Computed values

| formula | space group | system | method | remark | result |
|---|---|---|---|---|---|
| PtZrSe2Te2 | No. 156 | bismuth-for-selenium substitution (next to 3 Zr), 1 in every 8 substituted | r2SCAN+SOC | - | density of states within about 0.4 eV of the Fermi level 0.230 states/eV per atom |
| Hf2ZrTaS8 | P2/m | - | r2SCAN+D3(BJ)+SOC | - | density of states within about 0.4 eV of the Fermi level 0.271 states/eV per atom |
| plutonium trihydride (PuH3) | No. 194 | hafnium-for-plutonium substitution, 1 in every 6 substituted | r2SCAN meta-GGA | not the ground state | density of states within about 0.4 eV of the Fermi level 0.422 states/eV per atom; spin polarisation near the Fermi level 82.29 %; net spin moment of the cell 25.17 μB; largest spin moment on one atom 4.993 μB |
| Ti3AlC | Pm-3m | - | DFT-LDA | - | density of states within about 0.4 eV of the Fermi level 0.699 states/eV per atom |
| TaCo7 intermetallic | No. 225 | neutral cobalt antisite on the tantalum site, simulation box of 32 atoms | r2SCAN meta-GGA | - | density of states within about 0.4 eV of the Fermi level 0.760 states/eV per atom; spin polarisation near the Fermi level -62.56 %; net spin moment of the cell 44.85 μB; largest spin moment on one atom 2.079 μB |
| palladium tin antimonide (Pd2Sn4Sb) | No. 166 | cobalt-for-palladium substitution, 1 in every 8 substituted | DFT-LDA | - | density of states within about 0.4 eV of the Fermi level 0.509 states/eV per atom |
| dihafnium silicide (Hf2Si) | No. 140 | - | rMS-RPBEl | - | density of states within about 0.4 eV of the Fermi level 0.447 states/eV per atom |
| CoNiAl6 intermetallic | No. 160 | - | r2SCAN meta-GGA | - | density of states within about 0.4 eV of the Fermi level 0.522 states/eV per atom; spin polarisation near the Fermi level -27.58 %; largest spin moment on one atom 1.684 μB |
| Cr2GaC MAX phase | P63/mmc | Ag substituting for Ga, 1 in 8 | r2SCAN meta-GGA | - | density of states within about 0.4 eV of the Fermi level 0.781 states/eV per atom |
| Nb2V3Rh intermetallic | No. 194 | zirconium-for-niobium substitution, 1 in every 12 substituted | HISS | - | density of states within about 0.4 eV of the Fermi level 0.636 states/eV per atom |
| lanthanum platinum germanide (La2Pt2Ge3) | No. 11 | gallium-for-germanium substitution (3-fold site), 1 in every 12 substituted | HISS | - | density of states within about 0.4 eV of the Fermi level 0.304 states/eV per atom |
| Ti3FePd12 intermetallic | No. 187 | neutral palladium vacancy (next to 2 Fe, 8 Pd and 2 Ti), simulation box of 48 atoms | MS0 | doubtful: the average over energy may be far from the value at the Fermi level itself, and can even change the other way | density of states within about 0.4 eV of the Fermi level 0.520 states/eV per atom; spin polarisation near the Fermi level -6.70 % |
| manganese aluminum silicide (MnAlSi) | No. 129 | - | r2SCAN meta-GGA | - | density of states within about 0.4 eV of the Fermi level 0.365 states/eV per atom; spin polarisation near the Fermi level -10.37 %; largest spin moment on one atom 1.985 μB |
| Rh2Ni2AsP | P4mm | Pt substituting for Rh (next to 1 P), 1 in 8 | HSE06 hybrid DFT | - | density of states within about 0.4 eV of the Fermi level 0.178 states/eV per atom |
| NiSeS | P213 | - | HISS | - | density of states within about 0.4 eV of the Fermi level 0.517 states/eV per atom |
| In3B3P5As | No. 156 | germanium-for-indium substitution (site 2 of 3), 1 in every 9 substituted | r2SCAN meta-GGA | - | density of states within about 0.4 eV of the Fermi level 0.175 states/eV per atom |
| Mg6Ir | Cmcm | neutral Ir vacancy, 42-atom cell | DFT-LDA | - | density of states within about 0.4 eV of the Fermi level 0.427 states/eV per atom |
| NiAl8 intermetallic | No. 139 | silicon-for-aluminum substitution (next to 11 Al and 1 Ni), 1 in every 24 substituted | HSE06 hybrid DFT | - | density of states within about 0.4 eV of the Fermi level 0.313 states/eV per atom |
| Mg5Ag6Al intermetallic | No. 12 | neutral magnesium vacancy (site 1 of 3), simulation box of 24 atoms | DFT-LDA | - | density of states within about 0.4 eV of the Fermi level 0.275 states/eV per atom |
| Pt2Zr2SSe7 | No. 156 | phosphorus-for-selenium substitution (site 3 of 7), 1 in every 21 substituted | r2SCAN+D3(BJ) | - | density of states within about 0.4 eV of the Fermi level 0.140 states/eV per atom |
| strontium nickel hydride (Sr2NiH5) | No. 107 | neutral strontium vacancy, simulation box of 32 atoms | r2SCAN meta-GGA | doubtful: a missing or small moment may come from starting with too little spin, or none | density of states within about 0.4 eV of the Fermi level 0.194 states/eV per atom |
| Ni4Ca2PAs3 | No. 21 | silicon-for-arsenic substitution (4-fold site), 1 in every 9 substituted | vdW-DF2 | - | density of states within about 0.4 eV of the Fermi level 0.644 states/eV per atom |
| magnesium zirconium nitride (MgZr3N4) | No. 139 | - | DFT (PBEsol) | - | density of states within about 0.4 eV of the Fermi level 0.216 states/eV per atom |
| CsCl-type RhIn | Pm-3m | Cd substituting for In, 1 in 16 | vdW-DF-cx | - | density of states within about 0.4 eV of the Fermi level 0.480 states/eV per atom |